First-principles data

- amorphous Ga2O3, Ga atom (neighbours O at 1.78, 1.79 and 1.94 Å; nearest metal Ga at 2.70 Å; 1.83 Å from the defect) with the most spin in its sphere at an O vacancy with one H 2.1 Å away (charge 0; as H on metal; the missing O was bonded to 3 Ga; the metals nearest to the vacant site are Ga at 1.1 Å, Ga at 1.8 Å, Ga at 3.0 Å, Ga at 3.5 Å and Ga at 3.7 Å): r2SCAN meta-GGA (remark: a learned potential made the glass; this form is never the stable one in HSE06) atomic s spin population ρs in the PAW sphere 0.052 electrons, p-orbital spin population in the atom's PAW sphere 0.083 electrons, d-orbital spin population in the atom's PAW sphere 0.021 electrons
- amorphous multicomponent oxide with In, Ga and Zn cations in a mole ratio of 2:1:1, In atom (neighbours O at 2.02, 2.11, 2.17, 2.17 and 2.39 Å; nearest metal In at 3.14 Å; 4.36 Å from the defect) at an O vacancy with one H 3.4 Å away (charge 0; as H on metal; the missing O was bonded to 3 In and 1 Zn; the metals nearest to the vacant site are Ga at 1.7 Å, In at 1.8 Å, In at 2.3 Å, Zn at 2.9 Å and In at 3.6 Å): HSE06 on r²SCAN geometries (remark: a learned potential made the glass; this form is never the stable one in HSE06) atomic s spin population ρs in the PAW sphere 0.004 electrons, p-orbital spin population in the atom's PAW sphere 0.001 electrons, d-orbital spin population in the atom's PAW sphere 0.000 electrons
- amorphous InGaZnO4 quenched at 270 K/ps, O atom (neighbours Ga at 1.86 Å (which has 4 O), In at 2.11 Å (3 O), In at 2.22 Å (5 O); 4.03 Å from the defect) at an O vacancy holding one H (charge 0; as H on metal; the missing O was bonded to 2 In and 1 Ga; nearest metals In at 2.0 Å, In at 2.1 Å, Ga at 2.2 Å, Ga at 3.4 Å and In at 3.5 Å): HSE06 on r²SCAN geometries (remark: a learned potential made the glass; the structure isn't a minimum in HSE06; this form is never the stable one in HSE06) atomic s spin population ρs in the PAW sphere 0.004 electrons, p-orbital spin population in the atom's PAW sphere 0.045 electrons